| compound | space group | system | functional | remark | result |
|---|---|---|---|---|---|
| Ca2InN | #63 | Ca_In + In_Ca antisite pair, charge: 0 | r2SCAN | - | formation energy of a close antisite pair 1.63 eV |
| RhTe | P63/mmc | dilute Ga solute | r2SCAN | it replaces Te | enthalpy of solution at saturation 0.23 eV; ΔV -8.5 Å³ per solute atom |